First-principles data

## SiO₂(101) (I4̄2d) on top of α-SeO₂(100)
r²SCAN+rVV10 with HSE06 band edges results
VBO (SiO₂ relative to SeO₂): -1.24 eV
CBO (SiO₂ relative to SeO₂): 1.57 eV

## monolayer MoSSe (S side down) on Zr(0001)
r²SCAN+rVV10 with HSE06 band edges results
remark: the sheet didn't stay whole; this method failed a lab check: a barrier's change between two contacts, against spectra
Φ_Bn: 0.783 eV
Φ_Bp: 1.16 eV

## cubic YZn(110) on top of SiC(110) (F4̄3m)
r²SCAN+rVV10 results
shortest film–substrate distance: 2.28 Å
interface dipole (ID): -1.23 eV

## SnSe2 on BiTeBr
r²SCAN+rVV10 results
interfacial binding energy (E_b): 10.6 meV Å⁻²
interlayer spacing: 3.48 Å
interfacial dipole shift: 0.00688 eV

## SiGe(001) covered by TaSi₂
DFT (r2SCAN) results
γ_int: 1.67 J/m²

## I4/m Ti5Se4(100) on P63mc AlN(11-20)
r²SCAN+rVV10 results
remark: this method failed a lab check: work of separation
interface separation energy: 0.389 J/m²

## Sr-terminated SrHfO₃(101) (orthorhombic perovskite type)–Zn(0001) interface
r²SCAN+rVV10 with HSE06 band edges results
Φ_Bn: 2.33 eV

## orthorhombic YF₃(101) on top of M-NdNbO₄(221̄)
r²SCAN+rVV10 with HSE06 band edges results
remark: 4f levels left out
VBO (YF₃ relative to NdNbO₄): -2.85 eV
CBO (YF₃ relative to NdNbO₄): 2.28 eV

## tetragonal BaTiO₃(100) on top of tetragonal AgAuF₄(100)
r²SCAN+rVV10 results
shortest film–substrate distance: 2.13 Å

## tetragonal Sn(101) on top of cubic PtAl(111)
r²SCAN+rVV10 results
interface separation energy: 2.46 J/m²
shortest film–substrate distance: 2.63 Å

## ZnTe(110) covered by HfSi₂
r²SCAN with HSE06 band edges results
remark: this method failed a lab check: a barrier's change between two contacts on one III–V crystal; this method failed a lab check: a barrier's change between two nitrides or other such compounds on Si or Ge
Φ_Bn: 0.935 eV
Φ_Bp: 1.02 eV

## cubic Cs₂SnCl₆(111) on top of hexagonal InN(0001)A
r²SCAN+rVV10 results
interface separation energy: 0.719 J/m²
shortest film–substrate distance: 1.76 Å

## Imma MgB7(001) on P63/mmc WSe2(0001)
r²SCAN+rVV10 results
interface separation energy: 0.448 J/m²
shortest film–substrate distance: 2.74 Å
interface dipole (ID): -0.215 eV

## Pm-3n Nb3Sn(100) on Cmcm CaAg(010)
r²SCAN+rVV10 results
interface separation energy: 1.90 J/m²
shortest film–substrate distance: 2.81 Å
work function of Nb₃Sn minus that of CaAg: 0.901 eV

## monolayer MgCl₂ stacked on monolayer GeSe
r²SCAN+rVV10 with HSE06 band edges results
CBO (MgCl₂ relative to GeSe): 1.39 eV

## 3C-Ag(111) on top of monoclinic LaTaO₄(100), coincidence cell 3
r²SCAN+rVV10 results
remark: this method failed a lab check: work of separation
interface separation energy: 0.697 J/m²

## quartz-type AlAsO₄(0001) on top of rhombohedral Al₂O₃(0001), coincidence cell 2
r²SCAN+rVV10 with HSE06 band edges results
VBO (AlAsO₄ relative to Al₂O₃): -1.16 eV
CBO (AlAsO₄ relative to Al₂O₃): -3.12 eV

## P-62m Pd2Ge(10-10) on Fm-3m Cu(110), fit 2
r²SCAN+rVV10 results
interface separation energy: 3.13 J/m²
shortest film–substrate distance: 2.45 Å
work function of Pd₂Ge minus that of Cu: 0.142 eV

## I4/mcm Ta2Ni(110) on F-43m GaSb(110)
r²SCAN+rVV10 with HSE06 band edges results
remark: this method failed a lab check: a barrier's change between two metals on one substrate
Φ_Bn: 0.534 eV
Φ_Bp: 0.0805 eV

## Al₂O₃–NiRe interface
DFT (r2SCAN) results
remark: a learned potential made the glass
metal work function after separation from the dielectric: 4.45 eV
work of separation with slabs frozen at the interface geometry: 1.74 J/m²

## tetragonal WB(112) on top of orthorhombic PdF₄(010)
r²SCAN+rVV10 results
shortest film–substrate distance: 1.42 Å

## Fm-3m Rb2O(111) on R-3m KLaS2(0001)
r²SCAN+rVV10 results
interface separation energy: 0.708 J/m²
shortest film–substrate distance: 2.53 Å
interface dipole (ID): 0.744 eV

## face-centered cubic Pt(100) on top of tetragonal BaAl₂Te₄(100)
r²SCAN+rVV10 results
remark: this method failed a lab check: work of separation
interface separation energy: 2.45 J/m²

## Fm-3m KCl(100) on Cmcm YBO3(100)
r²SCAN+rVV10 with HSE06 band edges results
VBO (KCl relative to YBO₃): -0.623 eV
CBO (KCl relative to YBO₃): -1.15 eV